Formula & Symmetry & System & Theory & Remark & Result \\
\hline
otherwise H-covered Si(001)-2×1 & - & band of the Si-Si stretch of SiH3 bonded to Si (mixed with the motion of the slab's own bonds; one mode per cell) at the reacting site after the step Si2H6(g) → SiH3* + SiH3* (at the two atoms of one dimer (bare Si and bare Ge)), 2.4 nm² cell & r2SCAN+rVV10 & the product may have lower forms & harmonic frequency ω 462 cm-1; harmonic wavenumber with deuterium substituted for hydrogen 454 cm-1 \\
clean (0001) surface of ruthenium & - & reaction [C5H6O2]H* + Ru(EtCp)2 → [C5H6O2]Ru(EtCp)* + EtCpH (Ru(EtCp)2 = bis(ethylcyclopentadienyl)ruthenium) at a full inhibitor layer of acetylacetone (enol) (bound by Hacac → C5H7O2* + ½ H2; 2.5 per nm²), 1.57 nm² cell, gas at 10 Pa & transition-state theory on rev-vdW-DF2//r2SCAN+rVV10 & not checked against measurements; the product can fall back, so it assumes a further step that takes 1 s; with estimated vibrations & log10(r_net / s⁻¹) per site at 150 °C, competing reactions neglected -22.0; log10(r_net / s⁻¹) per site at 250 °C, competing reactions neglected -20.0; log10(r_net / s⁻¹) per site at 350 °C, competing reactions neglected -16.7 \\
amorphous InGaZnO4 cooled from the melt at 270 K/ps & - & Zn atom (bonded to 4 O; 2.62 Å from the defect) at interstitial H (charge +1; as a hydroxyl; nearest metals Zn at 2.6 Å, Zn at 2.6 Å, Zn at 2.7 Å, In at 2.9 Å and Ga at 3.1 Å) & DFT-r2SCAN & such values missed their lab check; a learned potential made the glass; the sign means little, as η is near 1 & ⁶⁷Zn quadrupole coupling C_Q (eQV_zz/h) -21.2 MHz; asymmetry parameter of the nuclear quadrupole interaction 0.94 \\
monoclinic zirconium(IV) oxide & - & pair made of an oxygen interstitial and substitutional hafnium on the zirconium site, charge +2, C1 symmetry, local vibrational mode: the only one & DFT-r2SCAN & its lab check passed, but had no case like this; may lie within the host's longitudinal optical band & harmonic frequency ω 839 cm-1; harmonic frequency ω with the defect oxygen atom labeled as ¹⁸O instead of ¹⁶O 816 cm-1 \\
amorphous SiO2 with 4.1 OH per nm² & - & MoO2Cl2 adsorbed on a full inhibitor layer of HCOOH (bound by HCOOH + OH* → CHO2* + H2O; 4.1 per nm²), 1.45 nm² cell, gas at 10 Pa & transition-state theory on ωB97M-V//r2SCAN+rVV10 & not checked against measurements; one patch of a glass that a learned potential made; the slab has a lower form; with estimated vibrations & log10 θeq of the intact molecule at 400 °C, neglecting reactions -5.8 \\
gaseous SrBr2 & - & name: strontium dibromide & ωB97M-V//ωB97X-D3(BJ) & - & Br 4p component of the MO emptied upon vertical ionization 97 %; RMS radius of the orbital vacated by vertical ionization 3.0 angstrom \\
Si44N62H26 model of a-SiN:H with 20% hydrogen content & - & one Ar atom, at one cell's bottleneck, in a ring of 7 Si and 7 N atoms, centred 1.72 Å from the nearest atom of the undisturbed glass, closest contact Ar to H 2.33 Å, at the transition state & r2SCAN+rVV10 & the glass is a bond-switching model; bonds of the glass change & harmonic wavenumber ν̃ of the highest-frequency guest mode in a rigid glass matrix 310 cm-1; 2nd highest harmonic vibrational wavenumber of the guest in the rigid glass 220 cm-1 \\
non-crystalline In-Ga oxide of metal composition In:Ga = 1:5 & - & H atom (neighbours Ga at 1.88 Å (which has 3 O), In at 2.38 Å (5 O); nearest O at 2.54 and 2.55 Å; H at 0.936 Å) at an O vacancy holding two H (charge +1; as H2; the missing O was bonded to 1 In and 2 Ga; nearest metals Ga at 1.9 Å, Ga at 2.2 Å, In at 2.4 Å, Ga at 3.3 Å and Ga at 3.6 Å) & LAK on r2SCAN geometries & a learned potential made the glass; this form is never the stable one in HSE06 & atomic s spin population ρs in the PAW sphere 0.071 electrons \\
electron-impact cracking of SeOBr gas to SeBr⁺ + O + 2e⁻ & - & - & PBE0-D3(BJ)//ωB97X-D3(BJ) & not checked against measurements & thermodynamic threshold (T = 0 K) 12.91 eV \\
decomposition of adsorbed CH2CCC to adsorbed CH2C and adsorbed C2 on Co/Si-terminated CoSi(100) & - & - & optB88-vdW//rev-vdW-DF2 & the same calculation in rev-vdW-DF2 missed its lab check & ETS − EIS, with the adsorbed reactant as initial state 1.23 eV \\
TiN(001)/m-ZrO2(010)/TiN(001) stack with 5.5 extra O atoms per nm² & - & Ti atom (bonded to 1 O at 2.05 Å and 5 N at 2.08 to 2.15 Å; bonded to the added O; 4.2 Å into the electrode from the electrode's outer plane) at interstitial O (2.4 Å into the electrode from the electrode's outer plane) in a stack & r2SCAN ΔSCF & atoms' shifts narrowly missed their lab check; one small model of the interface; includes a wider rearrangement of the stack; atoms move off their sites & Ti 2p CLS vs. the same atom with the defect absent 0.11 eV \\
epitaxial Au film lattice-matched in plane to the bare TiC(100) substrate & - & 3 monolayers & r2SCAN+rVV10 & - & work function (WF) 5.26 eV; shortest distance between the first layer and substrate C atoms 2.14 angstrom; net Bader charge per atom of the first layer -0.11 e; magnitude of the Hirshfeld spin population N↑ − N↓ per atom in the top layer 0.00 μ_B; d-band center of the top layer relative to the Fermi level -3.32 eV \\
SrPdGe3 & I4mm, #107 & r2SCAN structure & PBEsol + Boltzmann transport with a constant mean free path & not checked against measurements & transverse orbital magnetoresistance Δρ/ρ at Bλ = 100 T nm (averaged over three axes) 1.6 %; transverse orbital magnetoresistance Δρ/ρ at Bλ = 1000 T nm (averaged over three axes) 46 %; longitudinal orbital MR (three-axis average, field × mean free path = 100 T nm) 0.71 %; longitudinal orbital MR (three-axis average, field × mean free path = 1000 T nm) 15 % \\
amorphous In-Ga-Zn-O (In:Ga:Zn = 4:1:1) & - & O atom (bonded to 2 In and 1 Ga at 1.84 to 2.32 Å), defect-free, quenched sample 4 & LAK on r2SCAN geometries & such values missed their lab check; a learned potential made the glass; the sign means little, as η is near 1 & nuclear quadrupole coupling constant C_Q of ¹⁷O 3.07 MHz \\
amorphous SiBCN with 8% H (modelled as Si28B24N54C8H10) & - & one Ar atom, at one cell's lowest site, centred 3.02 Å from the nearest atom of the undisturbed glass, closest contact Ar to H 3.02 Å & PBE0-D3(BJ) on r2SCAN+rVV10 geometries & not checked against measurements; the glass is a bond-switching model & solution energy (relative to the free gas, negative if bound) -0.31 eV \\
H⁺ fragment ion production via e⁻ + SiH3(NiPr2) → SiH2(NiPr2) + H⁺ + 2e⁻ in the gas phase & - & - & ωB97M-V//ωB97X-D3(BJ) & not checked against measurements & thermodynamic threshold (T = 0 K) 17.25 eV \\
HCHO_ads on molybdenum (321) & - & - & rev-vdW-DF2 & this method missed its lab check on binding energies & harmonic Gibbs free energy of adsorption at 10 Pa and 200 °C -1.25 eV; harmonic Gibbs free energy of adsorption at 10 Pa and 300 °C -0.99 eV; harmonic Gibbs free energy of adsorption at 10 Pa and 400 °C -0.73 eV \\
Ge-doped rutile TiO2 (4 Ge replacing Ti in 8 formula units) & - & one quasi-random cell, stress-free, space group Cm & r2SCAN+rVV10 & not checked against measurements & ECoN(Ge) 6; Δr_max(Ge) from the ideal site 0.04 angstrom; Δr_max(O) from the ideal site 0.07 angstrom \\
PtSn4 & Ccce, #68 & r2SCAN structure, axes c < a < b & DFT-HSE06 & - & ρλ along the a axis at constant λ 28.0 ×10⁻¹⁶ Ω m²; (ρ₀λ)_b, constant mean free path 25.6 ×10⁻¹⁶ Ω m²; resistivity–mean free path product for transport along c, constant-λ approximation 23.9 ×10⁻¹⁶ Ω m²; ρλ product (constant mean free path, from the direction-averaged conductivity) 25.7 ×10⁻¹⁶ Ω m² \\
hydroxylated β-Ga2O3(010) surface with 5.8 terminal and 5.8 bridging OH groups per nm² & - & Mo atom (in ClMoO2; bonded to 2 O and Cl, and to 3 O of the surface) of the adsorbed product of the step O-H* + MoO2Cl2 → O-MoO2Cl* + HCl, coverage 0.73 per nm² & r2SCAN ΔSCF on r2SCAN+rVV10 geometries & its lab check passed, but had no case like this; its calibration, in a metal, may not carry over; the product may have lower forms; less sure, as electrons probably drifted into a level that the hole pulls down; functionals disagree widely; less sure for a transition metal in a compound & Mo 3d5/2 binding energy (referenced to the vacuum level of the adsorbate-free surface, calibrated to one measured line) 237.85 eV \\
amorphous Ta2O5 with 4.7 OH per nm² & - & reaction Ru(acac)2(CO)2 → Ru(acac)(CO)2* + acac* (Ru(acac)2(CO)2 = bis(acetylacetonato)dicarbonylruthenium), 1.27 nm² cell, gas at 10 Pa & transition-state theory on rev-vdW-DF2//r2SCAN+rVV10 & this method missed its lab check on sticking probabilities; crowded by its periodic images; from a constrained structure, not a true saddle; one patch of a glass that a learned potential made; the product can fall back, so it assumes a further step that takes 1 s; the slab has a lower form; with estimated vibrations & log10(r_net / s⁻¹) per site at 150 °C, competing reactions neglected -16.2; log10(r_net / s⁻¹) per site at 250 °C, competing reactions neglected -16.3; log10(r_net / s⁻¹) per site at 350 °C, competing reactions neglected -16.4; log10(r_net / s⁻¹) per site at 450 °C, competing reactions neglected -16.5 \\
amorphous In-Ga-Zn-O (In:Ga:Zn = 1:3:6) & - & Zn atom (bonded to 4 O; 3.66 Å from the defect) at interstitial H (charge +1; as a hydroxyl; nearest metals Zn at 2.4 Å, Zn at 2.5 Å, Zn at 2.7 Å, Ga at 2.9 Å and In at 2.9 Å) & DFT-r2SCAN & not checked against measurements; a learned potential made the glass; without the cell's charged background, about 0.2 eV higher per unit of positive charge; with the core hole its sign may differ & initial-state zinc 1s core-electron binding energy minus its mean value in the film without defects 0.62 eV; initial-state zinc 1s core-electron binding energy minus that of the same atom without the defect 0.01 eV \\
Pt(MeCp)Me3 adsorbed on bare C54-TiSi2(001) & - & coverage 0.64 per nm², intact & r2SCAN+rVV10 & partly dissociated, with a bond stretched by over 18%; the thin slab distorts; the surface is metastable, as it has a lower form; at best metastable, as a reacted form is lower in r2SCAN+rVV10 & deformation energy of the substrate 1.28 eV; adsorbate deformation energy 3.69 eV; interaction energy of the deformed adsorbate and surface -7.96 eV; E_ads,nl (nonlocal dispersion part of the adsorption energy) -0.90 eV \\
hydroxyl-terminated m-HfO2(-111) with 2.3 terminal and 2.3 bridging OH groups per nm² & - & etch step *Hf + *OH + HBr(g) → *Hf-Br + H2O(g) (HBr turning OH into H2O), 1.31 nm² cell & rev-vdW-DF2//r2SCAN+rVV10 & not checked against measurements; no saddle was found; the barrier from the intact adsorbed state is unknown & overall barrier including desorption (largest rise from any state to a later one) 1.08 eV \\
α-aluminum(III) oxide & R-3c, #167 & substitutional arsenic on the oxygen site, charge 0, spin 1/2, about C2 symmetry, nucleus: As with 4 Al at 2.15 to 2.28 Å, part of the defect and with the most spin & PBEsol on HSE06 geometries & - & ⁷⁵As nuclear quadrupole coupling constant 333 MHz; local spin population from Voronoi analysis 0.552 electrons \\
4H-carborundum & - & pair made of a hydrogen interstitial defect and a silicon monovacancy, 4H polytype, charge 0, spin 3/2, on the hexagonal site of Si, about C3v symmetry, nucleus: C with 1 H at 1.11 Å and 3 Si at 1.87 Å, 3.34 Å from the atom with the most spin & DFT-HSE06 & a state with opposed spins is lower; not HSE06's ground state & principal ¹³C hyperfine coupling constant of smallest magnitude 5.34 MHz; ¹³C hyperfine principal value A2 (intermediate in magnitude) 5.34 MHz; largest-magnitude principal value of the ¹³C hyperfine tensor 10.3 MHz; part of the ¹³C hyperfine constant a_iso due to core-electron spin polarization -1.96 MHz \\
excess Sc atom in non-crystalline SiO2 & - & charge 0, mean over cells' lowest sites & DFT-r2SCAN & a learned potential made the glass & QB(Sc) 1.97 e; total magnetic moment 1 μ_B \\
8-formula-unit anatase TiO2 cell containing 1 Ta_Ti and 1 N_O & - & lowest arrangement found, stress-free, space group Cm & DFT-PBEsol & not checked against measurements & lowest optical phonon frequency ω(Γ) for the 24-atom cell with no LO-TO correction 57 cm-1; maximum optical phonon frequency at Γ (24-atom cell, LO–TO splitting neglected) 921 cm-1 \\
an isolated pair of neutral V and Tl atoms & - & lowest electronic state found, spin-unrestricted & scalar-relativistic r2SCAN & - & N↑ − N↓ at 0.3 Å separation 0.00; N↑ − N↓ at 0.35 Å separation 0.00; N↑ − N↓ at 0.4 Å separation 0.00; N↑ − N↓ at 0.45 Å separation 0.00; N↑ − N↓ at 0.5 Å separation 0.00; N↑ − N↓ at 0.6 Å separation 2 \\
amorphous In-Ga-Zn-O (In:Ga:Zn = 3:1:2) & - & Zn atom (bonded to 4 O; 3.57 Å from the defect) at an O vacancy holding one H (charge -1; as H on metal; the missing O was bonded to 2 In and 1 Ga; nearest metals Ga at 1.8 Å, In at 2.2 Å, In at 2.4 Å, Ga at 3.4 Å and Zn at 3.5 Å) & DFT-r2SCAN & not checked against measurements; a learned potential made the glass; it may ionize in a larger cell; metals trap two of the electrons, and in HSE06 such forms are almost never as stable as charge +1; without the cell's charged background, about 0.2 eV higher per unit of positive charge; with the core hole its sign may differ & initial-state zinc 1s core-electron binding energy minus its mean value in the film without defects -0.17 eV; initial-state zinc 1s core-electron binding energy minus that of the same atom without the defect -0.43 eV \\
ZrCl4 adsorbate on a fluorinated anatase TiO2(101) slab with 5.2 nm⁻² terminal F and 5.2 nm⁻² bridging F & - & coverage 0.86 per nm², intact & RPBE-D3//r2SCAN+rVV10 & not checked against measurements & adsorption energy, defined as E(adsorbate/surface) − E(surface) − E(free adsorbate) -0.40 eV \\
one added water molecule (whole or as two hydroxyls) in amorphous In-Ga-Zn oxide (In:Ga:Zn = 5:1:3) & - & - & DFT-r2SCAN & a learned potential made the glass; not checked against measurements, and a related check on crystals missed & standard deviation over sites beside voids of the energy as two hydroxyls less that as the whole molecule 0.45 eV \\